DFT-r2SCAN predicts that Y₂SiGeO₇ (P4₃) has a directionally averaged hole effective mass (harmonic mean) of 5.752 m_e, a modulus of rigidity (Hill average) of 64.07 GPa, a modulus of elasticity (Hill average) of 168.4 GPa, a mixing energy relative to Y₂Ge₂O₇ and Y₂Si₂O₇ in the P43212 structure of 1.056 meV/atom, a ν (Hill average) of 0.314 and a speed of sound (longitudinal, polycrystalline) of 7.111 km/s.
DFT-PBEsol predicts that ordered SrPb₂Te₁.₅Se₁.₅ (C2/m) has a directionally averaged hole effective mass (harmonic mean) of 0.198 m_e and a mixing energy relative to SrPb₂Te₃ and SrPb₂Se₃ in the Immm structure of 16.58 meV/atom.
DFT-r2SCAN gives ordered ZnS₀.₄Se₀.₂Te₀.₄ (Cm) (remark: doubtful) a directionally averaged hole effective mass (harmonic mean) of 0.304 m_e.
r²SCAN+rVV10 gives a two-dimensional structure of Pt₃NiO₈ (R3̄m) (1 layer) a directionally averaged hole effective mass (harmonic mean) of 3.627 m_e.
DFT-r2SCAN predicts that FrSnTe3 (P-1) (remark: doubtful) has a directionally averaged hole effective mass (harmonic mean) of 1.112 m_e.
rev-vdW-DF2 predicts that ordered Hf₀.₄Zr₀.₂Ti₀.₄S₂ (C2/m) (remark: doubtful: the gap is so narrow that the bands may be inverted) has a directionally averaged hole effective mass (harmonic mean) of 0.580 m_e.
r²SCAN+rVV10 predicts that Be₃HgTe₄ (P4̄3m) has a directionally averaged hole effective mass (harmonic mean) of 0.278 m_e.
DFT (LDA) predicts that BaNb₂O₆ (C2/m) (remark: doubtful) has a directionally averaged hole effective mass (harmonic mean) of 1.325 m_e.